Computed values

Task: estimate the RPBE at r²SCAN's lattice result for Al on Si's site next to N on O's site in alpha-quartz SiO2 (P3221) (charge 0, C1 symmetry).
Answer: mean separation of the defect's aluminum atom from 3 neighbouring oxygen atoms 1.717 Å and d(N–Si) at the defect 1.761 Å